{"compound": "YCoGa₅", "space_group": "P4/mmm, #123", "system": "DFT-r2SCAN optimised crystal structure", "method": "HSE06", "ballistic-limit conductance per cross-sectional area, current crossing the (001) plane [×10¹⁵ S/m²]": 0.318, "ballistic-limit conductance per cross-sectional area, current crossing the (100) plane [×10¹⁵ S/m²]": 0.482, "ballistic-limit conductance per cross-sectional area, current crossing the (110) plane [×10¹⁵ S/m²]": 0.515, "ballistic-limit conductance per cross-sectional area, current crossing the (101) plane [×10¹⁵ S/m²]": 0.454, "ballistic-limit conductance per cross-sectional area, current crossing the (111) plane [×10¹⁵ S/m²]": 0.489}
{"compound": "monoclinic Ga₂O₃", "system": "vacancy–hydrogen defect pair (V_O–Hᵢ), 3-fold Ga-coordinated O site, mean distance 1.91 Å, total magnetic moment 1 μB for q = +2 and 0 μB for q = +1, metastable configuration for q = +1", "method": "r2SCAN", "remark": "one charge is never the lowest (negative U); the pair isn't bound at some charges; such values missed their lab check", "Franck–Condon shift dFC in charge state +2, from the geometry of charge state +1 [eV]": 1.18, "HR factor, q = +2, starting at the q = +1 geometry": 41, "energy of the effective phonon mode at charge +2, 1D configuration coordinate for the +2/+1 transition [meV]": 24, "Franck–Condon shift dFC in charge state +1, from the geometry of charge state +2 [eV]": 1.13, "HR factor, q = +1, starting at the q = +2 geometry": 37, "energy of the effective phonon mode at charge +1, 1D configuration coordinate for the +2/+1 transition [meV]": 25}
{"compound": "alpha-quartz SiO2", "space_group": "P3221", "system": "Se on O's site, net spin 1 μB at charge -1 and 0 μB at charge -2, in a metastable form at charge -2", "method": "DD-r2SCAN", "remark": "one charge is never the lowest (negative U); it has rearranged away from the named sites; one vibration describes it poorly; such barriers missed their lab check, and real ones can be far lower", "classical activation energy for electron capture at charge -1, from the CC diagram [eV]": 0.35, "Eb (Marcus), electron capture, q = -1 [eV]": 0.23}
{"compound": "the aqueous oxidation of the Si-Ge bond of Si(OSiH3)3-GeH3 (a cluster model of SiGe under its native oxide) by H2O2", "system": "3 further explicit waters, etchant at 1 mol/L, multistep oxidation", "method": "ωB97M-V/SMD//B3LYP-D4", "remark": "this method missed its lab check; ωB97M-V's barriers for Ge and SiGe are far above those from measured etch rates", "overall free-energy barrier ΔG‡ (25 °C, largest climb from the reactants or any earlier minimum) [kJ mol⁻¹]": 107.4, "log10 of the per-bond transition state theory rate in s⁻¹ at 25 °C in 1 M etchant": -6.0, "log k2 (Eyring, per bond, k2 in M⁻¹ s⁻¹, 25 °C, infinite dilution)": -6.0}